Relaxed structures from a DFT study of these cases:
- an O vacancy with added 2 F near the interface of monoclinic HfO2(001) on amorphous SiO2
- an O vacancy near the interface of monoclinic HfO2(001) on amorphous SiO2

They can include metastable forms and reference structures, such as a clean host or a free molecule. Learned potentials proposed many of the starting structures, and made any amorphous part.

A periodic cell (F2Hf50O177Si39), relaxed in r2SCAN:
268
Lattice="11.4649 0 0 0.1224 11.5557 0 0 0 26.6217" pbc="T T T"
O 0.53 4.092 0.044
O 10.487 1.85 0.089
O 2.878 8.657 0.09
O 7.934 8.855 0.112
O 3.446 11.33 0.094
O 1.178 6.74 0.212
O 6.12 4.178 0.289
O 2.763 2.306 0.498
O 9.642 5.302 0.543
O 0.581 9.318 0.509
O 7.446 0.282 0.575
O 5.462 7.035 0.733
Hf 5.677 11.421 0.664
Hf 3.554 6.795 0.936
Hf 9.988 9.028 0.971
Hf 0.767 2.247 1.215
Hf 7.731 4.514 1.224
Hf 9.11 0.803 1.378
Hf 4.701 3.204 1.373
Hf 0.127 5.596 1.584
Hf 2.398 10.107 1.554
O 3.595 4.921 1.749
Hf 6.81 8.015 1.679
O 1.184 0.328 1.773
O 8.292 2.708 1.785
O 5.847 9.761 1.893
O 10.625 7.37 2.001
O 5.449 1.458 2.339
O 10.115 10.707 2.385
O 0.9 3.784 2.538
O 7.733 6.182 2.458
O 3.277 8.363 2.571
O 10.798 1.761 2.73
O 8.604 8.681 2.72
O 6.279 4.039 2.81
O 1.654 6.285 2.84
O 3.832 10.971 2.801
O 8.104 0.564 3.24
O 3.523 2.869 3.219
O 10.321 5.136 3.237
O 1.23 9.749 3.272
O 5.86 7.593 3.481
Hf 0.201 0.018 3.647
Hf 7.13 2.309 3.663
Hf 2.607 4.638 3.703
Hf 9.489 6.987 3.709
Hf 4.821 9.368 3.76
Hf 3.955 1.075 4.022
Hf 10.847 3.369 4.148
Hf 1.763 7.95 4.137
Hf 8.65 10.324 4.079
Hf 6.307 5.709 4.167
O 1.92 0.795 4.415
O 8.839 3.046 4.493
O 4.311 5.407 4.481
O 6.641 10.016 4.477
O 11.218 7.581 4.567
O 5.844 1.344 5.005
O 10.527 10.571 5.031
O 1.293 3.658 5.096
O 8.211 5.947 5.112
O 3.636 8.277 5.175
O 11.139 1.49 5.333
O 6.588 3.814 5.373
O 2.054 6.101 5.426
O 8.942 8.403 5.381
O 4.372 10.746 5.378
O 3.571 2.075 5.89
O 1.354 8.993 5.937
O 8.252 11.36 5.861
O 10.48 4.394 5.956
O 5.948 6.641 6.045
Hf 1.574 1.744 6.293
Hf 8.466 4.059 6.344
Hf 6.275 10.982 6.305
Hf 3.916 6.387 6.383
Hf 10.842 8.63 6.351
Hf 9.877 0.433 6.681
Hf 5.297 2.791 6.681
Hf 0.751 5.076 6.786
Hf 7.71 7.347 6.783
Hf 3.095 9.678 6.778
O 8.946 2.246 7.117
O 4.355 4.573 7.143
O 2.128 11.465 7.067
O 11.287 6.867 7.234
O 6.779 9.168 7.166
O 6.155 1.094 7.61
O 10.842 10.297 7.635
O 1.629 3.365 7.706
O 8.558 5.656 7.768
O 4.002 7.969 7.799
O 0.066 1.29 7.96
O 6.991 3.631 7.984
O 2.423 5.942 8.049
O 4.798 10.523 7.978
O 9.322 8.192 8.061
O 8.701 0.048 8.403
O 4.229 2.479 8.503
O 1.986 9.314 8.536
O 11.136 4.713 8.621
O 6.652 7.036 8.681
Hf 7.869 1.862 8.894
Hf 1.019 11.116 8.914
Hf 3.283 4.243 8.978
Hf 5.728 8.803 8.957
Hf 10.214 6.519 9.089
Hf 4.631 0.69 9.243
Hf 9.318 9.88 9.33
Hf 0.129 2.894 9.376
Hf 7.087 5.191 9.438
Hf 2.502 7.573 9.464
O 2.643 0.269 9.676
O 9.603 2.456 9.825
O 5.073 4.898 9.867
O 0.534 7.095 9.908
O 7.31 9.549 9.955
O 6.488 0.868 10.196
O 11.184 10.089 10.193
O 1.997 3.187 10.299
O 8.941 5.375 10.404
O 7.312 3.29 10.508
O 4.463 7.824 10.452
F 4.935 10.306 10.481
O 0.379 0.966 10.603
O 2.833 5.629 10.649
O 9.673 7.858 10.782
O 8.982 11.163 10.918
O 4.242 1.644 11.047
O 2.109 8.808 11.143
O 11.233 3.879 11.25
O 6.7 6.058 11.537
Hf 2.251 1.182 11.551
Hf 9.194 3.594 11.58
Hf 6.071 2.217 11.748
Hf 4.707 5.887 11.662
Hf 0.099 8.174 11.725
Hf 1.532 4.58 12.029
Hf 3.807 9.4 11.983
Hf 7.396 10.429 11.958
Hf 10.67 11.474 11.961
Hf 8.436 6.905 12.42
O 3.041 11.122 12.358
O 4.955 3.845 12.494
O 7.528 8.608 12.509
O 1.465 6.837 12.603
O 11.172 9.773 12.718
O 9.604 1.74 12.779
O 2.486 2.876 12.843
O 7.092 0.819 12.866
O 7.565 3.148 13.015
O 5.512 10.507 13.025
O 9.383 4.889 13.098
O 3.987 7.679 13.072
O 0.706 0.63 13.178
O 10.501 7.021 13.219
O 3.278 5.35 13.299
F 8.932 10.779 13.314
Si 3.939 3.081 13.549
O 4.689 1.565 13.594
Si 8.209 1.784 13.636
Si 2.699 6.827 13.646
O 0.494 4.732 13.682
Si 10.603 5.527 13.976
Si 5.045 0.036 14.202
O 1.683 9.769 14.299
O 8.122 6.798 14.418
Si 0.911 11.243 14.484
O 3.834 3.478 15.067
O 2.31 7.338 15.132
O 4.013 10.906 15.073
O 10.895 10.977 15.114
O 6.159 0.263 15.341
O 8.185 1.746 15.259
O 10.422 5.311 15.574
Si 1.654 8.757 15.585
O 9.02 9.031 15.555
O 1.644 0.395 15.688
Si 8.272 7.594 15.792
O 0.109 8.598 15.996
Si 10.39 9.725 16.019
Si 6.885 1.399 16.215
Si 2.993 11.076 16.305
O 5.968 2.733 16.427
O 6.807 7.82 16.42
Si 4.575 3.574 16.485
O 4.757 5.156 16.743
O 2.491 9.574 16.725
O 9.063 6.847 17.028
Si 10.284 5.797 17.109
O 3.51 0.318 17.545
O 3.518 2.976 17.54
O 10.229 10.282 17.512
O 0.199 6.502 17.579
O 7.21 0.779 17.673
O 4.603 7.702 17.656
Si 6.116 8.308 17.777
O 6.339 9.899 17.837
Si 4.237 6.139 17.925
O 2.666 5.977 18.172
O 10.043 4.646 18.266
Si 3.102 1.665 18.368
O 1.523 1.626 18.68
Si 7.041 11.081 18.691
Si 1.235 6.342 18.798
Si 10.066 10.566 19.076
O 5.06 5.636 19.224
O 6.689 7.709 19.188
O 8.469 10.692 19.37
O 10.751 0.352 19.453
O 1.342 7.709 19.631
O 3.98 1.72 19.707
Si 10.75 4.355 19.728
Si 0.413 1.431 19.85
O 0.69 5.165 19.764
O 5.951 11.376 19.846
O 10.749 9.367 19.934
O 11.07 2.808 20.01
Si 6.192 6.433 20.047
O 7.443 5.472 20.339
Si 0.735 8.907 20.5
O 1.832 10.113 20.458
Si 4.836 0.771 20.684
O 9.836 4.829 20.983
O 1.212 0.985 21.21
O 5.86 1.699 21.511
O 5.486 6.816 21.468
Si 8.361 5.005 21.584
Si 2.221 11.22 21.592
O 3.828 11.522 21.562
O 5.227 4.187 21.962
O 0.561 8.466 22.055
O 7.756 3.588 22.158
Si 6.252 2.996 22.366
Si 5.04 5.692 22.545
O 8.318 6.173 22.734
O 1.735 10.592 23.031
O 3.546 5.833 23.083
Si 0.754 9.323 23.41
O 5.999 5.809 23.847
O 6.047 2.483 23.898
O 10.783 9.813 23.949
Si 7.386 6.586 24.013
O 10.117 0.703 24.317
O 1.687 4.726 24.346
O 7.105 8.151 24.267
O 11.254 2.982 24.402
Si 3.207 5.193 24.542
O 8.277 10.399 24.485
O 3.517 1.427 24.577
O 1.333 8.391 24.597
O 10.676 5.489 24.757
Si 9.803 10.764 24.791
Si 4.788 2.437 24.888
O 4.109 3.892 24.915
Si 0.322 4.365 25.056
Si 11.089 1.609 25.191
Si 7.267 9.411 25.291
O 8.116 6.013 25.352
O 1.116 1.051 25.66
O 3.454 6.237 25.694
O 5.933 10.198 25.707
Si 9.671 6.211 25.79
Si 2.748 1.092 25.97
O 10.126 7.722 26.003
Si 1.378 8.223 26.196
O 5.199 1.841 26.359
O 9.969 10.772 26.41

A periodic cell (F2Hf50O177Si39), relaxed in r2SCAN:
268
Lattice="11.4649 0 0 0.1224 11.5557 0 0 0 26.6217" pbc="T T T"
O 10.5 1.834 0.106
O 0.543 4.075 0.053
O 2.886 8.637 0.092
O 7.941 8.847 0.112
O 3.457 11.312 0.099
O 1.168 6.729 0.194
O 6.148 4.154 0.29
O 2.786 2.285 0.524
O 9.659 5.29 0.538
O 0.597 9.308 0.523
O 7.467 0.251 0.616
Hf 5.692 11.412 0.683
O 5.451 6.999 0.778
Hf 3.537 6.77 0.968
Hf 10.001 9.018 0.98
Hf 0.787 2.224 1.228
Hf 7.76 4.49 1.224
Hf 9.136 0.784 1.404
Hf 4.734 3.189 1.388
Hf 0.14 5.573 1.581
Hf 2.417 10.094 1.557
O 3.605 4.877 1.746
Hf 6.825 7.992 1.67
O 1.201 0.31 1.79
O 8.316 2.688 1.797
O 5.848 9.73 1.879
O 10.64 7.349 1.992
O 5.481 1.44 2.355
O 7.753 6.163 2.447
O 10.144 10.688 2.405
O 0.931 3.761 2.551
O 3.298 8.356 2.56
O 10.823 1.742 2.748
O 8.62 8.67 2.716
O 6.306 4.021 2.811
O 1.697 6.269 2.799
O 3.858 10.972 2.801
O 10.349 5.11 3.237
O 8.151 0.56 3.279
O 3.589 2.864 3.276
O 1.27 9.746 3.302
O 5.915 7.596 3.501
Hf 0.239 0.014 3.682
Hf 7.155 2.294 3.676
Hf 2.622 4.61 3.705
Hf 9.501 6.965 3.697
Hf 4.85 9.357 3.747
Hf 3.979 1.052 4.051
Hf 1.768 7.917 4.112
Hf 8.68 10.305 4.097
Hf 10.884 3.337 4.167
Hf 6.327 5.692 4.155
O 1.952 0.837 4.419
O 4.33 5.415 4.444
O 6.659 10.057 4.447
O 8.866 3.034 4.502
O 11.221 7.557 4.549
O 5.88 1.327 5.029
O 1.329 3.615 5.121
O 8.232 5.93 5.104
O 3.653 8.247 5.132
O 10.565 10.545 5.056
O 11.162 1.47 5.357
O 6.611 3.798 5.375
O 2.063 6.061 5.393
O 8.949 8.392 5.364
O 4.383 10.719 5.374
O 1.374 8.844 5.943
O 8.289 11.302 5.921
O 3.625 1.98 6.001
O 10.503 4.38 5.959
O 5.963 6.59 6.041
Hf 8.497 4.047 6.339
Hf 3.926 6.367 6.348
Hf 10.853 8.622 6.344
Hf 6.291 10.988 6.298
Hf 1.623 1.707 6.368
Hf 9.931 0.409 6.722
Hf 5.346 2.793 6.716
Hf 3.095 9.625 6.71
Hf 0.77 5.071 6.78
Hf 7.716 7.34 6.754
O 1.923 11.268 6.871
O 8.952 2.222 7.134
O 4.321 4.542 7.1
O 6.706 9.132 7.085
O 11.284 6.852 7.236
O 6.178 1.06 7.643
O 1.64 3.415 7.725
O 4.019 7.949 7.734
O 10.87 10.258 7.662
O 8.574 5.662 7.752
O 0.06 1.287 7.97
O 7.04 3.646 7.976
O 2.43 5.961 8.033
O 9.32 8.197 8.035
O 4.739 10.534 8.008
O 8.766 0.057 8.502
F 2.558 1.216 8.503
O 2.009 9.282 8.504
O 11.126 4.706 8.625
O 6.668 7.033 8.647
O 4.525 2.624 8.663
Hf 7.882 1.854 8.897
Hf 5.681 8.766 8.878
Hf 1.187 11.119 8.889
Hf 3.318 4.263 8.987
Hf 10.212 6.511 9.063
Hf 4.556 0.709 9.25
Hf 9.37 9.839 9.339
Hf 0.185 2.904 9.375
Hf 7.1 5.2 9.412
Hf 2.457 7.556 9.448
O 5.088 5.027 9.836
O 7.344 9.518 9.792
O 9.638 2.402 9.88
O 0.496 7.108 9.927
O 6.482 0.827 10.222
O 11.238 10.22 10.156
O 2.92 11.193 10.229
O 2.045 3.233 10.333
O 8.942 5.373 10.391
O 4.393 7.851 10.354
O 0.563 1.023 10.544
O 7.308 3.284 10.509
O 2.821 5.664 10.622
F 5.193 10.244 10.57
O 9.664 7.919 10.738
O 4.235 1.591 11.077
O 1.973 8.847 11.148
O 8.963 11.005 11.109
O 11.255 3.888 11.255
O 6.707 6.194 11.535
Hf 9.212 3.623 11.568
Hf 4.7 6.043 11.594
Hf 2.295 1.192 11.668
Hf 11.514 8.229 11.739
Hf 7.135 10.445 11.676
Hf 10.631 0.017 11.776
Hf 6.104 2.188 11.77
Hf 3.598 9.709 11.852
Hf 1.555 4.624 12.035
O 4.987 3.86 12.418
Hf 8.406 7.018 12.428
O 7.661 8.813 12.506
O 1.418 6.85 12.567
O 10.961 9.872 12.669
O 7.236 0.694 12.844
O 9.643 1.698 12.772
O 3.065 11.299 12.79
O 2.535 2.932 12.89
O 3.885 7.917 12.928
O 7.583 3.092 13.013
O 5.46 10.558 13.011
O 0.642 0.658 13.146
O 9.358 4.931 13.085
O 3.358 5.511 13.229
O 10.469 7.068 13.226
Si 4.022 3.138 13.531
Si 2.704 6.97 13.546
O 4.776 1.622 13.622
Si 8.252 1.741 13.623
O 0.478 4.761 13.672
Si 10.586 5.557 13.96
Si 4.995 0.034 14.221
O 1.549 9.781 14.248
O 8.048 6.882 14.396
Si 0.822 11.268 14.458
O 3.952 3.637 15.019
O 2.278 7.393 15.055
O 10.791 11.017 15.078
O 8.215 1.709 15.246
O 4.02 10.926 15.182
O 6.168 0.257 15.311
Si 1.562 8.768 15.534
O 8.922 9.114 15.539
O 10.383 5.351 15.556
O 1.578 0.394 15.657
Si 8.21 7.656 15.786
O 11.475 8.602 15.931
Si 10.321 9.758 16.001
Si 6.896 1.383 16.191
Si 2.908 11.077 16.322
O 5.996 2.728 16.413
O 6.754 7.832 16.438
Si 4.618 3.592 16.477
O 2.373 9.575 16.693
O 4.815 5.145 16.853
O 9.046 6.917 16.994
Si 10.252 5.849 17.087
O 3.504 2.928 17.431
O 10.212 10.293 17.504
O 3.369 0.282 17.61
O 0.17 6.545 17.559
O 7.219 0.77 17.652
O 4.558 7.714 17.679
Si 6.068 8.325 17.798
O 6.305 9.912 17.851
Si 4.207 6.15 17.972
O 2.627 5.969 18.139
O 9.999 4.699 18.245
Si 3.052 1.692 18.352
O 1.477 1.738 18.681
Si 7.024 11.096 18.688
Si 1.207 6.36 18.777
Si 10.049 10.582 19.07
O 6.646 7.73 19.208
O 4.963 5.702 19.326
O 10.732 0.376 19.425
O 8.451 10.697 19.368
O 1.332 7.725 19.615
O 3.959 1.777 19.672
Si 10.703 4.39 19.706
O 0.653 5.182 19.735
Si 0.367 1.477 19.838
O 5.932 11.428 19.829
O 10.739 9.387 19.928
O 10.992 2.837 19.999
Si 6.15 6.473 20.096
O 7.396 5.493 20.346
O 1.813 10.139 20.439
Si 0.728 8.924 20.488
Si 4.806 0.823 20.657
O 9.803 4.88 20.961
O 1.171 1.012 21.189
O 3.671 0.017 21.527
O 5.825 1.742 21.494
O 5.499 6.864 21.538
Si 8.332 5.027 21.579
Si 2.191 11.252 21.57
O 5.225 4.223 21.986
O 0.568 8.478 22.043
O 7.747 3.601 22.149
Si 6.241 3.018 22.369
Si 5.04 5.719 22.59
O 8.3 6.184 22.738
O 1.719 10.618 23.011
O 3.543 5.849 23.116
Si 0.757 9.335 23.403
O 6.052 2.48 23.895
O 5.997 5.814 23.893
O 10.781 9.805 23.942
Si 7.386 6.594 24.031
O 10.135 0.694 24.33
O 7.107 8.159 24.273
O 11.255 2.972 24.415
O 1.696 4.703 24.355
O 8.286 10.405 24.494
O 3.529 1.419 24.59
Si 3.211 5.181 24.565
O 1.346 8.413 24.594
O 10.69 5.482 24.76
Si 9.814 10.757 24.8
Si 4.802 2.428 24.897
O 4.12 3.881 24.925
Si 0.33 4.354 25.066
Si 11.101 1.601 25.208
Si 7.274 9.417 25.298
O 8.13 6.02 25.36
O 1.132 1.051 25.679
O 3.454 6.218 25.722
O 5.944 10.207 25.711
Si 9.687 6.21 25.791
Si 2.767 1.081 25.985
O 10.138 7.723 26.001
Si 1.387 8.216 26.193
O 5.218 1.826 26.365
O 9.986 10.758 26.418

A periodic cell (F2Hf50O177Si39), relaxed in r2SCAN:
268
Lattice="11.4649 0 0 0.1224 11.5557 0 0 0 26.6217" pbc="T T T"
O 10.484 1.857 0.1
O 0.523 4.097 0.052
O 2.88 8.659 0.089
O 7.943 8.865 0.12
O 3.445 11.337 0.09
O 1.17 6.747 0.215
O 6.144 4.179 0.293
O 2.773 2.313 0.505
O 9.653 5.319 0.547
O 0.589 9.329 0.51
O 7.452 0.291 0.597
O 5.465 7.045 0.749
Hf 5.682 11.432 0.676
Hf 3.557 6.806 0.961
Hf 9.999 9.04 0.982
Hf 0.774 2.257 1.218
Hf 7.751 4.522 1.232
Hf 9.12 0.811 1.393
Hf 4.72 3.212 1.371
Hf 2.407 10.119 1.549
Hf 0.137 5.604 1.588
Hf 6.828 8.018 1.682
O 1.189 0.336 1.77
O 8.312 2.719 1.803
O 3.616 4.923 1.754
O 5.872 9.768 1.899
O 10.642 7.383 2.012
O 5.471 1.473 2.346
O 10.13 10.718 2.396
O 0.919 3.797 2.541
O 7.752 6.194 2.461
O 3.295 8.385 2.566
O 10.813 1.775 2.737
O 8.62 8.694 2.737
O 6.301 4.052 2.817
O 1.685 6.301 2.828
O 3.857 10.992 2.783
O 3.552 2.884 3.227
O 10.336 5.146 3.242
O 8.127 0.579 3.266
O 1.248 9.763 3.274
O 5.884 7.609 3.488
Hf 0.218 0.033 3.651
Hf 7.154 2.327 3.676
Hf 2.633 4.651 3.699
Hf 9.512 7.001 3.721
Hf 4.846 9.386 3.75
Hf 3.98 1.087 4.022
Hf 1.781 7.964 4.133
Hf 8.674 10.336 4.097
Hf 10.869 3.381 4.153
Hf 6.335 5.724 4.168
O 1.942 0.825 4.399
O 8.864 3.053 4.514
O 4.336 5.426 4.473
O 6.665 10.034 4.487
O 11.24 7.584 4.583
O 5.872 1.355 5.018
O 10.55 10.586 5.038
O 1.316 3.671 5.093
O 8.237 5.961 5.114
O 3.655 8.292 5.153
O 11.155 1.499 5.333
O 6.617 3.828 5.382
O 2.078 6.115 5.421
O 8.971 8.421 5.4
O 4.391 10.762 5.361
O 3.604 2.084 5.9
O 1.38 9.004 5.933
O 8.282 11.361 5.908
O 10.509 4.418 5.96
O 5.977 6.657 6.044
Hf 1.598 1.774 6.277
Hf 6.295 10.998 6.309
Hf 8.498 4.077 6.354
Hf 3.945 6.404 6.371
Hf 10.872 8.656 6.365
Hf 9.908 0.447 6.706
Hf 5.327 2.808 6.69
Hf 0.781 5.104 6.787
Hf 7.731 7.373 6.79
Hf 3.128 9.691 6.75
O 2.15 11.479 7.027
O 4.381 4.589 7.129
O 8.994 2.269 7.162
O 6.79 9.182 7.17
O 11.341 6.908 7.273
O 6.208 1.11 7.631
O 10.886 10.32 7.626
O 1.663 3.394 7.693
O 4.033 8 7.747
O 8.591 5.689 7.758
O 0.102 1.325 7.934
O 7.036 3.655 7.993
O 2.452 5.961 8.049
O 4.826 10.551 7.954
O 9.353 8.223 8.102
O 8.776 0.071 8.508
O 4.294 2.514 8.522
O 2.023 9.339 8.53
O 11.166 4.743 8.617
O 6.682 7.062 8.676
Hf 7.898 1.887 8.926
Hf 5.712 8.802 8.946
Hf 1.092 11.151 8.862
Hf 3.332 4.275 8.982
Hf 10.256 6.551 9.115
Hf 4.69 0.708 9.241
Hf 0.167 2.924 9.349
Hf 7.149 5.221 9.425
Hf 9.339 9.877 9.406
Hf 2.49 7.587 9.457
O 2.705 0.326 9.625
O 5.136 4.974 9.828
O 9.642 2.38 9.92
O 7.336 9.527 9.949
O 0.55 7.103 9.998
O 6.554 0.863 10.234
O 11.228 10.203 10.17
O 2.018 3.219 10.265
O 9.011 5.342 10.347
O 4.377 7.782 10.338
F 4.92 10.328 10.438
O 0.499 1.057 10.512
O 7.332 3.313 10.537
O 2.881 5.603 10.659
O 9.76 7.889 10.829
O 4.312 1.651 11.049
O 11.24 3.874 11.235
O 2.136 8.773 11.176
O 8.99 11.003 11.164
O 6.808 6.17 11.531
Hf 2.347 1.176 11.555
Hf 9.201 3.649 11.589
Hf 4.799 5.945 11.612
Hf 10.646 0.142 11.749
Hf 6.128 2.165 11.813
Hf 0.185 8.223 11.806
Hf 7.235 10.298 11.935
Hf 1.535 4.556 11.979
F 5.914 8.639 11.951
Hf 3.901 9.338 12.021
O 3.051 11.066 12.262
O 5.07 3.938 12.411
Hf 8.493 7.051 12.55
O 1.482 6.731 12.581
O 11.254 10.001 12.682
O 9.681 1.725 12.835
O 2.557 2.896 12.803
O 7.275 0.683 12.921
O 8.233 8.97 12.851
O 7.633 3.102 13.048
O 0.721 0.587 13.099
O 9.407 5.012 13.07
O 3.948 7.552 13.077
O 5.451 10.667 13.102
O 3.3 5.206 13.32
O 10.57 7.104 13.344
Si 3.969 3.352 13.509
O 4.823 1.763 13.555
Si 8.28 1.75 13.682
O 0.496 4.693 13.669
Si 2.689 6.691 13.659
Si 10.655 5.548 13.996
O 1.624 9.444 14.102
Si 0.641 10.869 14.146
Si 4.976 0.233 14.222
O 8.018 6.799 14.467
O 10.605 10.722 14.877
O 3.772 11.302 14.941
O 3.927 3.524 15.08
O 2.261 7.141 15.15
O 8.185 1.715 15.303
O 6.047 0.335 15.419
Si 1.67 8.62 15.523
O 1.338 11.526 15.55
O 10.448 5.318 15.588
O 8.986 8.866 15.839
Si 8.164 7.471 15.917
O 0.153 8.59 16.059
Si 10.366 9.651 16.058
Si 2.747 11.065 16.15
Si 6.872 1.421 16.268
O 6.008 2.782 16.524
Si 4.588 3.583 16.533
O 6.689 7.745 16.486
O 2.649 9.463 16.5
O 4.747 5.156 16.852
Si 10.212 5.686 17.149
O 8.866 6.57 17.093
O 3.14 0.298 17.451
O 3.483 2.938 17.51
O 10.336 10.394 17.481
O 7.206 0.761 17.705
O 11.496 6.516 17.686
O 4.492 7.71 17.718
Si 6.006 8.309 17.819
O 6.281 9.895 17.83
Si 4.137 6.144 17.985
O 2.553 5.949 18.121
Si 2.976 1.646 18.322
O 10.059 4.481 18.262
O 1.426 1.77 18.742
Si 7.038 11.042 18.692
Si 1.154 6.313 18.825
Si 10.089 10.564 19.054
O 6.584 7.739 19.238
O 4.899 5.695 19.34
O 8.481 10.613 19.31
O 10.725 0.348 19.53
O 3.94 1.57 19.598
O 1.341 7.663 19.672
Si 10.711 4.306 19.768
O 0.654 5.113 19.787
Si 0.369 1.443 19.929
O 10.765 9.339 19.881
O 5.995 11.332 19.892
Si 6.095 6.465 20.102
O 10.992 2.785 20.19
O 7.346 5.487 20.339
Si 0.729 8.887 20.502
O 1.831 10.088 20.465
Si 4.818 0.733 20.648
O 9.764 4.884 20.948
O 1.223 0.961 21.239
O 5.781 1.753 21.438
Si 8.293 5.023 21.564
O 5.465 6.862 21.55
Si 2.23 11.191 21.601
O 3.835 11.496 21.567
O 5.189 4.223 21.993
O 7.711 3.592 22.127
O 0.523 8.469 22.059
Si 6.205 3.007 22.337
Si 5.016 5.718 22.602
O 8.267 6.175 22.73
O 1.75 10.565 23.04
O 3.521 5.858 23.129
Si 0.748 9.314 23.417
O 6.022 2.455 23.86
O 5.977 5.816 23.904
Si 7.369 6.593 24.03
O 10.789 9.819 23.969
O 10.116 0.707 24.326
O 7.098 8.16 24.281
O 11.221 2.995 24.413
O 1.689 4.691 24.364
O 8.281 10.405 24.494
O 3.508 1.431 24.578
Si 3.199 5.183 24.574
O 1.328 8.375 24.598
O 10.688 5.511 24.761
Si 9.806 10.77 24.804
Si 4.787 2.43 24.88
O 4.122 3.891 24.928
Si 0.312 4.369 25.065
Si 11.08 1.62 25.201
Si 7.269 9.419 25.302
O 8.126 6.027 25.357
O 1.113 1.075 25.667
O 3.441 6.218 25.732
O 5.939 10.21 25.72
Si 9.679 6.229 25.794
Si 2.746 1.101 25.974
O 10.132 7.74 26.012
Si 1.38 8.225 26.198
O 5.208 1.842 26.352
O 9.971 10.783 26.423
